Calculated properties

We ran r²SCAN on an O atom (of a hydroxyl; neighbours Ga at 1.96 Å (which has 4 O), In at 2.23 Å (5 O), Zn at 2.25 Å (4 O); H at 0.969 Å; 0.97 Å from the defect) at interstitial H (charge -1; as a hydroxyl; nearest metals Ga at 2.4 Å, Zn at 2.6 Å, In at 2.6 Å, Ga at 3.0 Å and Ga at 3.1 Å) in amorphous InGaZnO4 of low density (4.75 g/cm³) (remark: not checked against measurements; a learned potential made the glass; metals trap two of the electrons, and in HSE06 such forms are almost never as stable as charge +1; includes a lasting rearrangement of the glass; without the cell's charged background, about 0.2 eV higher per unit of positive charge; with the core hole its sign may differ) and found that its ΔEB(O 1s, initial state) with respect to the pristine-film O average is 1.12 eV and its initial-state O 1s core-level shift (CLS) from the same atom's binding energy in the pristine structure is 2.09 eV.